Calculated properties

compound & symmetry & system & theory & mean outward NN displacement Δr around the defect [Å] & largest displacement magnitude among host-lattice atoms [Å] \\
\hline
SnPbO$_2$ & #129 & neutral vacant tin site (Va$_\text{Sn}$), 32-atom cell & rev-vdW-DF2 & 0.285 & 0.286 \\